Simulation summary

| Compound | System | Method | Remark | Result |
|---|---|---|---|---|
| H_i defect in amorphous In-Ga-Zn oxide, cation ratio In:Ga:Zn = 5:1:3 | average of all samples | r2SCAN + transition-state theory | a learned potential made the glass; the activation energy is too high, to judge by measurements | log10 of the defect's diffusivity in cm²/s (at 100 °C, Fermi level at the conduction band minimum, with trapping at charge -1) -19.4; log10 of the defect's diffusivity in cm²/s (at 200 °C, Fermi level at the conduction band minimum, with trapping at charge -1) -15.6; log10 of the defect's diffusivity in cm²/s (at 300 °C, Fermi level at the conduction band minimum, with trapping at charge -1) -13.1; log10 of the defect's diffusivity in cm²/s (at 400 °C, Fermi level at the conduction band minimum, with trapping at charge -1) -11.3 |
| interstitial hydrogen in amorphous indium gallium oxide (In:Ga = 1:5) | structure 4, 180 atoms per cell | DD-PBE0 + transition-state theory with r2SCAN prefactors | a learned potential made the glass; the activation energy is too high, to judge by measurements | log10 of the defect's diffusivity in cm²/s (at 100 °C, Fermi level at the conduction band minimum, with trapping at charge -1) -27.3; log10 of the defect's diffusivity in cm²/s (at 200 °C, Fermi level at the conduction band minimum, with trapping at charge -1) -21.7; log10 of the defect's diffusivity in cm²/s (at 300 °C, Fermi level at the conduction band minimum, with trapping at charge -1) -18.1; log10 of the defect's diffusivity in cm²/s (at 400 °C, Fermi level at the conduction band minimum, with trapping at charge -1) -15.6 |
| H_i defect in amorphous In-Ga-Zn oxide, cation ratio In:Ga:Zn = 3:2:1 | structure 1, 174 atoms per cell | HSE06 + transition-state theory with r2SCAN prefactors | a learned potential made the glass; the activation energy is too high, to judge by measurements | log10 of the defect's diffusivity in cm²/s (charge +1, at 100 °C) -18.0; log10 of the defect's diffusivity in cm²/s (charge +1, at 200 °C) -14.5; log10 of the defect's diffusivity in cm²/s (charge +1, at 300 °C) -12.2; log10 of the defect's diffusivity in cm²/s (charge +1, at 400 °C) -10.6 |
| interstitial hydrogen in amorphous gallium zinc oxide (Ga:Zn = 1:1) | structure 4, 162 atoms per cell | HSE06 + transition-state theory with r2SCAN prefactors | a learned potential made the glass; the activation energy is too high, to judge by measurements | log10 of the defect's diffusivity in cm²/s (charge +1, at 100 °C) -17.6; log10 of the defect's diffusivity in cm²/s (charge +1, at 200 °C) -14.2; log10 of the defect's diffusivity in cm²/s (charge +1, at 300 °C) -12.0; log10 of the defect's diffusivity in cm²/s (charge +1, at 400 °C) -10.5 |
| oxygen vacancy (V_O) in amorphous indium gallium zinc oxide with In:Ga:Zn = 5:1:6 | structure 6, 162 atoms per cell | HSE06 (relaxed in HSE06) + transition-state theory with r2SCAN prefactors | a learned potential made the glass; not checked against measurements | log10 of the defect's diffusivity in cm²/s (at 100 °C, Fermi level at the conduction band minimum, with trapping at charge 0) -13.2; log10 of the defect's diffusivity in cm²/s (at 200 °C, Fermi level at the conduction band minimum, with trapping at charge 0) -10.7; log10 of the defect's diffusivity in cm²/s (at 300 °C, Fermi level at the conduction band minimum, with trapping at charge 0) -9.2; log10 of the defect's diffusivity in cm²/s (at 400 °C, Fermi level at the conduction band minimum, with trapping at charge 0) -8.1 |
| oxygen vacancy (V_O) in amorphous indium gallium zinc oxide with In:Ga:Zn = 1:1:4 | structure 2, 156 atoms per cell | HSE06 + transition-state theory with r2SCAN prefactors | a learned potential made the glass; not checked against measurements; corrected for the glass's own relaxation | log10 of the defect's diffusivity in cm²/s (charge +2, at 100 °C) -19.7; log10 of the defect's diffusivity in cm²/s (charge +2, at 200 °C) -15.4; log10 of the defect's diffusivity in cm²/s (charge +2, at 300 °C) -12.6; log10 of the defect's diffusivity in cm²/s (charge +2, at 400 °C) -10.6 |
| oxygen vacancy in amorphous InGaZnO4 (cooling rate 3 K/ps) | structure 2, 168 atoms per cell | HISS + transition-state theory with r2SCAN prefactors | a learned potential made the glass; not checked against measurements; corrected for the glass's own relaxation | log10 of the defect's diffusivity in cm²/s (charge +2, at 100 °C) -24.4; log10 of the defect's diffusivity in cm²/s (charge +2, at 200 °C) -19.0; log10 of the defect's diffusivity in cm²/s (charge +2, at 300 °C) -15.5; log10 of the defect's diffusivity in cm²/s (charge +2, at 400 °C) -13.1 |
| O-site vacancy in 1:1 In:Ga amorphous oxide (cation atomic ratio) | structure 1, 180 atoms per cell | DD-PBE0 + transition-state theory with r2SCAN prefactors | a learned potential made the glass; not checked against measurements | log10 of the defect's diffusivity in cm²/s (at 100 °C, Fermi level at the conduction band minimum, with trapping at charge 0) -23.1; log10 of the defect's diffusivity in cm²/s (at 200 °C, Fermi level at the conduction band minimum, with trapping at charge 0) -18.5; log10 of the defect's diffusivity in cm²/s (at 300 °C, Fermi level at the conduction band minimum, with trapping at charge 0) -15.5; log10 of the defect's diffusivity in cm²/s (at 400 °C, Fermi level at the conduction band minimum, with trapping at charge 0) -13.5 |
| oxygen vacancy (V_O) in amorphous indium gallium zinc oxide with In:Ga:Zn = 4:1:1 | average of all samples | r2SCAN + transition-state theory | a learned potential made the glass; not checked against measurements | log10 of the defect's diffusivity in cm²/s (charge +2, at 100 °C) -18.6; log10 of the defect's diffusivity in cm²/s (charge +2, at 200 °C) -15.0; log10 of the defect's diffusivity in cm²/s (charge +2, at 300 °C) -12.6; log10 of the defect's diffusivity in cm²/s (charge +2, at 400 °C) -11.0 |
| interstitial H in amorphous Ga2O3 | 180-atom sample no. 7 | HSE06 + transition-state theory with r2SCAN prefactors | a learned potential made the glass; the activation energy is too high, to judge by measurements | log10 of the defect's diffusivity in cm²/s (at 100 °C, Fermi level at the conduction band minimum, with trapping at charge -1) -21.5; log10 of the defect's diffusivity in cm²/s (at 200 °C, Fermi level at the conduction band minimum, with trapping at charge -1) -17.3; log10 of the defect's diffusivity in cm²/s (at 300 °C, Fermi level at the conduction band minimum, with trapping at charge -1) -14.4; log10 of the defect's diffusivity in cm²/s (at 400 °C, Fermi level at the conduction band minimum, with trapping at charge -1) -12.4 |
| interstitial H in amorphous In-Ga-Zn oxide (In:Ga:Zn = 2:1:2) | 161-atom sample no. 6 | r2SCAN + transition-state theory | a learned potential made the glass; the activation energy is too high, to judge by measurements | log10 of the defect's diffusivity in cm²/s (charge +1, at 100 °C) -19.1; log10 of the defect's diffusivity in cm²/s (charge +1, at 200 °C) -15.4; log10 of the defect's diffusivity in cm²/s (charge +1, at 300 °C) -12.9; log10 of the defect's diffusivity in cm²/s (charge +1, at 400 °C) -11.2 |
| an O vacancy in amorphous In-Ga oxide (In:Ga = 1:2) | 180-atom sample no. 6 | HISS + transition-state theory with r2SCAN prefactors | a learned potential made the glass; not checked against measurements; the highest saddle's energy is only estimated; corrected for the glass's own relaxation | log10 of the defect's diffusivity in cm²/s (at 100 °C, Fermi level at the conduction band minimum, with trapping at charge 0) -29.1; log10 of the defect's diffusivity in cm²/s (at 200 °C, Fermi level at the conduction band minimum, with trapping at charge 0) -23.0; log10 of the defect's diffusivity in cm²/s (at 300 °C, Fermi level at the conduction band minimum, with trapping at charge 0) -19.1; log10 of the defect's diffusivity in cm²/s (at 400 °C, Fermi level at the conduction band minimum, with trapping at charge 0) -16.3 |
| O-site vacancy in 5:1 Ga:Zn amorphous oxide (cation atomic ratio) | structure 1, 174 atoms per cell | r2SCAN + transition-state theory | a learned potential made the glass; not checked against measurements; corrected for the glass's own relaxation; a lower path may be missing | log10 of the defect's diffusivity in cm²/s (charge +2, at 100 °C) -27.4; log10 of the defect's diffusivity in cm²/s (charge +2, at 200 °C) -21.9; log10 of the defect's diffusivity in cm²/s (charge +2, at 300 °C) -18.3; log10 of the defect's diffusivity in cm²/s (charge +2, at 400 °C) -15.9 |
| oxygen vacancy (V_O) in amorphous indium gallium zinc oxide with In:Ga:Zn = 1:4:1 | structure 7, 174 atoms per cell | HSE06 (relaxed in HSE06) + transition-state theory with r2SCAN prefactors | a learned potential made the glass; not checked against measurements | log10 of the defect's diffusivity in cm²/s (at 100 °C, Fermi level at the conduction band minimum, with trapping at charge 0) -26.1; log10 of the defect's diffusivity in cm²/s (at 200 °C, Fermi level at the conduction band minimum, with trapping at charge 0) -20.9; log10 of the defect's diffusivity in cm²/s (at 300 °C, Fermi level at the conduction band minimum, with trapping at charge 0) -17.5; log10 of the defect's diffusivity in cm²/s (at 400 °C, Fermi level at the conduction band minimum, with trapping at charge 0) -15.1 |
| H_i defect in amorphous In-Ga-Zn oxide, cation ratio In:Ga:Zn = 3:1:2 | structure 2, 168 atoms per cell | HSE06 (relaxed in HSE06) + transition-state theory with r2SCAN prefactors | a learned potential made the glass; the activation energy is too high, to judge by measurements; the highest saddle's energy is only estimated | log10 of the defect's diffusivity in cm²/s (charge +1, at 100 °C) -21.9; log10 of the defect's diffusivity in cm²/s (charge +1, at 200 °C) -17.5; log10 of the defect's diffusivity in cm²/s (charge +1, at 300 °C) -14.6; log10 of the defect's diffusivity in cm²/s (charge +1, at 400 °C) -12.6 |
| oxygen vacancy (V_O) in a-In2O3 | structure 6, 180 atoms per cell | HISS + transition-state theory with r2SCAN prefactors | a learned potential made the glass; not checked against measurements; corrected for the glass's own relaxation | log10 of the defect's diffusivity in cm²/s (charge +2, at 100 °C) -17.4; log10 of the defect's diffusivity in cm²/s (charge +2, at 200 °C) -14.0; log10 of the defect's diffusivity in cm²/s (charge +2, at 300 °C) -11.8; log10 of the defect's diffusivity in cm²/s (charge +2, at 400 °C) -10.2 |
| O-site vacancy in 1:5 Ga:Zn amorphous oxide (cation atomic ratio) | structure 7, 150 atoms per cell | HSE06 + transition-state theory with r2SCAN prefactors | a learned potential made the glass; not checked against measurements; corrected for the glass's own relaxation | log10 of the defect's diffusivity in cm²/s (charge +2, at 100 °C) -21.2; log10 of the defect's diffusivity in cm²/s (charge +2, at 200 °C) -17.1; log10 of the defect's diffusivity in cm²/s (charge +2, at 300 °C) -14.3; log10 of the defect's diffusivity in cm²/s (charge +2, at 400 °C) -12.4 |
| H_i defect in amorphous In-Ga-Zn oxide, cation ratio In:Ga:Zn = 4:2:3 | structure 5, 168 atoms per cell | HISS + transition-state theory with r2SCAN prefactors | a learned potential made the glass; the activation energy is too high, to judge by measurements; the highest saddle's energy is only estimated | log10 of the defect's diffusivity in cm²/s (charge +1, at 100 °C) -20.8; log10 of the defect's diffusivity in cm²/s (charge +1, at 200 °C) -16.5; log10 of the defect's diffusivity in cm²/s (charge +1, at 300 °C) -13.6; log10 of the defect's diffusivity in cm²/s (charge +1, at 400 °C) -11.6 |
| an O vacancy in amorphous Ga-Zn oxide (Ga:Zn = 1:2) | 156-atom sample no. 1 | HISS + transition-state theory with r2SCAN prefactors | a learned potential made the glass; not checked against measurements | log10 of the defect's diffusivity in cm²/s (at 100 °C, Fermi level at the conduction band minimum, with trapping at charge 0) -31.9; log10 of the defect's diffusivity in cm²/s (at 200 °C, Fermi level at the conduction band minimum, with trapping at charge 0) -25.2; log10 of the defect's diffusivity in cm²/s (at 300 °C, Fermi level at the conduction band minimum, with trapping at charge 0) -20.9; log10 of the defect's diffusivity in cm²/s (at 400 °C, Fermi level at the conduction band minimum, with trapping at charge 0) -17.8 |
| H_i defect in amorphous In-Ga-Zn oxide, cation ratio In:Ga:Zn = 2:3:1 | structure 3, 174 atoms per cell | r2SCAN + transition-state theory | a learned potential made the glass; the activation energy is too high, to judge by measurements | log10 of the defect's diffusivity in cm²/s (at 100 °C, Fermi level at the conduction band minimum, with trapping at charge -1) -16.2; log10 of the defect's diffusivity in cm²/s (at 200 °C, Fermi level at the conduction band minimum, with trapping at charge -1) -13.3; log10 of the defect's diffusivity in cm²/s (at 300 °C, Fermi level at the conduction band minimum, with trapping at charge -1) -11.3; log10 of the defect's diffusivity in cm²/s (at 400 °C, Fermi level at the conduction band minimum, with trapping at charge -1) -10.0 |
| O-site vacancy in 5:1 In:Zn amorphous oxide (cation atomic ratio) | structure 6, 174 atoms per cell | HSE06 (relaxed in HSE06) + transition-state theory with r2SCAN prefactors | a learned potential made the glass; not checked against measurements | log10 of the defect's diffusivity in cm²/s (charge +2, at 100 °C) -18.0; log10 of the defect's diffusivity in cm²/s (charge +2, at 200 °C) -14.4; log10 of the defect's diffusivity in cm²/s (charge +2, at 300 °C) -12.0; log10 of the defect's diffusivity in cm²/s (charge +2, at 400 °C) -10.4 |
| oxygen vacancy (V_O) in amorphous indium gallium zinc oxide with In:Ga:Zn = 2:1:1 | structure 3, 171 atoms per cell | DD-PBE0 + transition-state theory with r2SCAN prefactors | a learned potential made the glass; not checked against measurements | log10 of the defect's diffusivity in cm²/s (charge +2, at 100 °C) -17.9; log10 of the defect's diffusivity in cm²/s (charge +2, at 200 °C) -14.1; log10 of the defect's diffusivity in cm²/s (charge +2, at 300 °C) -11.7; log10 of the defect's diffusivity in cm²/s (charge +2, at 400 °C) -10.0 |
| H_i defect in amorphous In-Ga-Zn oxide, cation ratio In:Ga:Zn = 1:3:6 | structure 3, 154 atoms per cell | HSE06 (relaxed in HSE06) + transition-state theory with r2SCAN prefactors | a learned potential made the glass; the activation energy is too high, to judge by measurements | log10 of the defect's diffusivity in cm²/s (charge +1, at 100 °C) -17.3; log10 of the defect's diffusivity in cm²/s (charge +1, at 200 °C) -14.0; log10 of the defect's diffusivity in cm²/s (charge +1, at 300 °C) -11.9; log10 of the defect's diffusivity in cm²/s (charge +1, at 400 °C) -10.5 |
| H_i defect in amorphous In-Ga-Zn oxide, cation ratio In:Ga:Zn = 1:3:2 | structure 4, 168 atoms per cell | HSE06 (relaxed in HSE06) + transition-state theory with r2SCAN prefactors | a learned potential made the glass; the activation energy is too high, to judge by measurements | log10 of the defect's diffusivity in cm²/s (charge +1, at 100 °C) -18.3; log10 of the defect's diffusivity in cm²/s (charge +1, at 200 °C) -14.8; log10 of the defect's diffusivity in cm²/s (charge +1, at 300 °C) -12.4; log10 of the defect's diffusivity in cm²/s (charge +1, at 400 °C) -10.8 |
| O-site vacancy in 1:5 In:Zn amorphous oxide (cation atomic ratio) | structure 3, 150 atoms per cell | HISS + transition-state theory with r2SCAN prefactors | a learned potential made the glass; not checked against measurements; the highest saddle's energy is only estimated; corrected for the glass's own relaxation; a lower path may be missing | log10 of the defect's diffusivity in cm²/s (charge +2, at 100 °C) -20.9; log10 of the defect's diffusivity in cm²/s (charge +2, at 200 °C) -16.6; log10 of the defect's diffusivity in cm²/s (charge +2, at 300 °C) -13.8; log10 of the defect's diffusivity in cm²/s (charge +2, at 400 °C) -11.9 |
| oxygen vacancy (V_O) in amorphous indium gallium zinc oxide with In:Ga:Zn = 1:1:2 | structure 8, 162 atoms per cell | r2SCAN + transition-state theory | a learned potential made the glass; not checked against measurements; corrected for the glass's own relaxation | log10 of the defect's diffusivity in cm²/s (at 100 °C, Fermi level at the conduction band minimum, with trapping at charge 0) -15.0; log10 of the defect's diffusivity in cm²/s (at 200 °C, Fermi level at the conduction band minimum, with trapping at charge 0) -12.3; log10 of the defect's diffusivity in cm²/s (at 300 °C, Fermi level at the conduction band minimum, with trapping at charge 0) -10.5; log10 of the defect's diffusivity in cm²/s (at 400 °C, Fermi level at the conduction band minimum, with trapping at charge 0) -9.3 |
| O-site vacancy in 3:1 In:Ga amorphous oxide (cation atomic ratio) | structure 8, 180 atoms per cell | HSE06 (relaxed in HSE06) + transition-state theory with r2SCAN prefactors | a learned potential made the glass; not checked against measurements; the highest saddle's energy is only estimated; corrected for the glass's own relaxation | log10 of the defect's diffusivity in cm²/s (charge +2, at 100 °C) -21.3; log10 of the defect's diffusivity in cm²/s (charge +2, at 200 °C) -16.7; log10 of the defect's diffusivity in cm²/s (charge +2, at 300 °C) -13.7; log10 of the defect's diffusivity in cm²/s (charge +2, at 400 °C) -11.6 |
| an O vacancy in amorphous In-Ga-Zn oxide (In:Ga:Zn = 10:1:1) | 177-atom sample no. 1 | HISS + transition-state theory with r2SCAN prefactors | a learned potential made the glass; not checked against measurements | log10 of the defect's diffusivity in cm²/s (charge +2, at 100 °C) -21.1; log10 of the defect's diffusivity in cm²/s (charge +2, at 200 °C) -16.7; log10 of the defect's diffusivity in cm²/s (charge +2, at 300 °C) -13.8; log10 of the defect's diffusivity in cm²/s (charge +2, at 400 °C) -11.9 |
| H_i defect in amorphous In-Ga-Zn oxide, cation ratio In:Ga:Zn = 1:2:1 | average of all samples | HSE06 (relaxed in HSE06) + transition-state theory with r2SCAN prefactors | a learned potential made the glass; the activation energy is too high, to judge by measurements | log10 of the defect's diffusivity in cm²/s (at 100 °C, Fermi level at the conduction band minimum, with trapping at charge -1) -19.1; log10 of the defect's diffusivity in cm²/s (at 200 °C, Fermi level at the conduction band minimum, with trapping at charge -1) -15.3; log10 of the defect's diffusivity in cm²/s (at 300 °C, Fermi level at the conduction band minimum, with trapping at charge -1) -12.9; log10 of the defect's diffusivity in cm²/s (at 400 °C, Fermi level at the conduction band minimum, with trapping at charge -1) -11.2 |
| interstitial hydrogen in amorphous indium zinc oxide (In:Zn = 1:1) | average of all samples | HSE06 + transition-state theory with r2SCAN prefactors | a learned potential made the glass; the activation energy is too high, to judge by measurements | log10 of the defect's diffusivity in cm²/s (at 100 °C, Fermi level at the conduction band minimum, with trapping at charge -1) -17.3; log10 of the defect's diffusivity in cm²/s (at 200 °C, Fermi level at the conduction band minimum, with trapping at charge -1) -14.0; log10 of the defect's diffusivity in cm²/s (at 300 °C, Fermi level at the conduction band minimum, with trapping at charge -1) -11.8; log10 of the defect's diffusivity in cm²/s (at 400 °C, Fermi level at the conduction band minimum, with trapping at charge -1) -10.3 |